[r2SCAN+D3(BJ)] TaHfSe3Te (space group P3m1, No. 156), iodine substituting for tellurium (ITe), 1 in 4: ΔE_sub = -0.63 eV